Compound & Symmetry & Case & Functional & Remark & net magnetization [μB/atom] & lab value \\
\hline
Mn$_3$Zn$_2$Ga & P4/mmm & - & revPBE & - & 1.4 & - \\
Cd$_4$Mn$_2$Se$_3$Te$_3$ & Pm & - & DFT-HSE06 & - & 0.8 & - \\
Rb$_2$MnF$_6$ & Fm$\bar{3}$m & under biaxial strain of +1.6% in the (111) plane & DFT (LDA) & - & 0.3 & - \\
Ni$_3$AlB$_6$O$_{15}$ & R3 & - & PBE+U & - & 0.1 & - \\
Cu$_2$O$_3$ & Pn$\bar{3}$m & constrained to the Ag$_2$O$_3$ lattice & DFT (LDA) & - & 0.0 & - \\
NiO & - & sheet, under an in-plane biaxial strain of -1.5% & DFT-PBEsol & - & 0.5 & - \\
Mn2IrCo & C2/m & at 5 GPa & DFT (LDA) & not the ground state & 0.0 & - \\
Pb$_2$NiMoO$_6$ & I4/m & - & PBE+U & - & 0.0 & - \\
α-MnTe & P63/mmc & +2.4% biaxial strain in the (0001) plane & SCAN & - & 0.0 & - \\
Rb$_2$AgTiF$_6$ & Fm$\bar{3}$m & - & DFT-PBEsol & - & 0.1 & - \\
CoAg$_2$Cu & P$\bar{6}$m2 & (0001) plane strained biaxially by +1%, remaining dimensions unchanged & WC & - & 0.5 & - \\
TiTa2NbCo8 & R3m & -1.6% uniaxial strain along [0001] & DFT-PBEsol & - & 0.1 & - \\
K2MoCl6 & Fm-3m & +1.5% biaxial strain in the (111) plane & DFT-PBE & - & 0.2 & - \\
Hf$_2$WTiO$_8$ & Cmm2 & - & optB88-vdW & - & 0.2 & - \\
BaV$_3$O$_6$ & R3m & - & DFT-r2SCAN & - & 0.5 & - \\
cubic LaCoO$_3$ & Pm$\bar{3}$m & - & r²SCAN+rVV10 & doubtful & 0.3 & LaCoO3 (phase not stated): saturation moment per atom 0.12 μB (10 K, tensile-strained epitaxial film on LSAT(110), magnetization curve) \\
TiVO$_4$ & Cmmm & [010] axis strained uniaxially by -2% & RPBE & - & 0.2 & - \\
GaCrP & P$\bar{6}$2m & - & DFT-PBEsol & - & 0.1 & - \\
Mn$_2$ZnS$_3$ & C2/c & - & DFT-PBEsol & not the ground state & 1.5 & - \\
CoAg & P3m1 & under biaxial strain of -1.5% in the (0001) plane & DFT (LDA) & - & 0.8 & - \\
VSnPtSe$_6$ & P3m1 & - & DFT (LDA) & - & 0.1 & - \\
MnCoPt$_3$Ni$_3$ & P$\bar{4}$m2 & under biaxial strain of -1.5% in the (001) plane & DFT-r2SCAN & - & 0.2 & - \\
Mn$_3$Ga & Pm & under biaxial strain of +0.75% in the (001) plane & DFT-PBEsol & - & 0.0 & unstrained Mn3Ga (D0_22, I4/mmm): saturation moment per atom 0.1 μB \\
Cu$_2$CdSnO$_4$ & P$\bar{3}$m1 & under biaxial strain of +3.6% in the (0001) plane & WC & - & 0.0 & - \\